Computed values

Q: What does PBEsol ΔSCF on r2SCAN+rVV10 geometries give for a surface Zr atom (bonded to 6 O; 1.3 Å below the adsorbate-free surface's top heavy atom) beside reacted Cl2 (split into Cl (on Zr) and ClHO (with OH from the slab, on Zr)) on surface-hydroxylated m-ZrO2(-111) (4.5 OH_br/nm²) (coverage = 0.75/nm2) (remark: its lab check passed, but had no case like this; other products may be lower; less sure for a transition metal in a compound)?
A: The core-level Zr 3d5/2 binding-energy shift (relative to the substrate's own line) is 0.36 eV.